Computed values

cubic molybdenum (Fd-3m, no. 227); DFT-LDA; N(E) within ~0.2 eV of EF 1.365 states/eV per atom